{"formula": "tetragonal Mn₂Co₄SiGe", "sg": "#123", "case": "+1% isotropic strain within the (001) plane", "xc": "PBEsol+DMFT", "largest lasting moment of a d shell in the paramagnet [μB]": 3.421, "largest instantaneous moment of a d shell [μB]": 3.597}
{"formula": "monoclinic FeCo₂Ge₄", "sg": "#12", "case": "+2.4% isotropic strain within the (001) plane", "xc": "PBEsol+DMFT", "largest lasting moment of a d shell in the paramagnet [μB]": 0.415, "largest instantaneous moment of a d shell [μB]": 1.690, "mass enhancement of the quasiparticles": 1.599}
{"formula": "trigonal CuZnO₂", "sg": "#156", "xc": "PBEsol+DMFT", "largest lasting moment of a d shell in the paramagnet [μB]": 0.949, "largest instantaneous moment of a d shell [μB]": 0.978}
{"formula": "tetragonal Hf₃VCo₄", "sg": "#123", "case": "-1% isotropic strain within the (001) plane", "xc": "PBEsol+DMFT", "largest lasting moment of a d shell in the paramagnet [μB]": 0.531, "largest instantaneous moment of a d shell [μB]": 1.980, "mass enhancement of the quasiparticles": 1.727}
{"formula": "Y4Co3Zn", "sg": "Pmm2", "xc": "PBEsol+DMFT", "largest lasting moment of a d shell in the paramagnet [μB]": 0.354, "largest instantaneous moment of a d shell [μB]": 1.460, "mass enhancement of the quasiparticles": 1.353}
{"formula": "tetragonal YFeCd₅", "sg": "#123", "case": "-0.8% isotropic strain within the (110) plane", "xc": "PBEsol+DMFT", "remark": "not the ground state", "largest lasting moment of a d shell in the paramagnet [μB]": 2.161, "largest instantaneous moment of a d shell [μB]": 2.390}
{"formula": "tetragonal NiSiP₂", "sg": "#115", "case": "+1% isotropic strain within the (001) plane", "xc": "PBEsol+DMFT", "largest lasting moment of a d shell in the paramagnet [μB]": 0.094, "largest instantaneous moment of a d shell [μB]": 1.023, "mass enhancement of the quasiparticles": 1.234}
{"formula": "hexagonal MoVS₂Se₂", "sg": "#187", "xc": "PBEsol+DMFT", "largest lasting moment of a d shell in the paramagnet [μB]": 0.539, "largest instantaneous moment of a d shell [μB]": 1.830, "mass enhancement of the quasiparticles": 1.449}
{"formula": "monoclinic SrNiP₆", "sg": "#12", "case": "keeping the SrPdP₆ lattice", "xc": "PBEsol+DMFT", "largest lasting moment of a d shell in the paramagnet [μB]": 0.000, "largest instantaneous moment of a d shell [μB]": 0.936, "mass enhancement of the quasiparticles": 1.049}
{"formula": "tetragonal Mn₂PtIn₃", "sg": "#123", "xc": "PBEsol+DMFT", "largest lasting moment of a d shell in the paramagnet [μB]": 3.487, "largest instantaneous moment of a d shell [μB]": 3.634}
{"formula": "rhombohedral Ti₆AgSe₈", "sg": "#148", "xc": "PBEsol+DMFT", "largest lasting moment of a d shell in the paramagnet [μB]": 0.372, "largest instantaneous moment of a d shell [μB]": 1.594, "mass enhancement of the quasiparticles": 1.366}
{"formula": "monoclinic V₃TeSe₅", "sg": "#8", "xc": "PBEsol+DMFT", "largest lasting moment of a d shell in the paramagnet [μB]": 0.604, "largest instantaneous moment of a d shell [μB]": 1.946, "mass enhancement of the quasiparticles": 1.451}
{"formula": "monoclinic Ca₂YRuO₆", "sg": "#12", "xc": "PBEsol+DMFT", "remark": "not the ground state", "largest lasting moment of a d shell in the paramagnet [μB]": 2.395, "largest instantaneous moment of a d shell [μB]": 2.703}
{"formula": "CrRu4", "sg": "I4/m", "xc": "PBEsol+DMFT", "largest lasting moment of a d shell in the paramagnet [μB]": 0.573, "largest instantaneous moment of a d shell [μB]": 2.158, "mass enhancement of the quasiparticles": 1.320}
{"formula": "RuCu3Al5", "sg": "I-4m2", "case": "+2.4% uniaxial strain along [100], other dimensions held", "xc": "PBEsol+DMFT", "largest lasting moment of a d shell in the paramagnet [μB]": 0.264, "largest instantaneous moment of a d shell [μB]": 1.532, "mass enhancement of the quasiparticles": 1.156}
{"formula": "hexagonal BaRuO₃", "sg": "#186", "case": "+3% isotropic strain within the (101̄0) plane", "xc": "PBEsol+DMFT", "largest lasting moment of a d shell in the paramagnet [μB]": 0.793, "largest instantaneous moment of a d shell [μB]": 1.705, "mass enhancement of the quasiparticles": 1.879}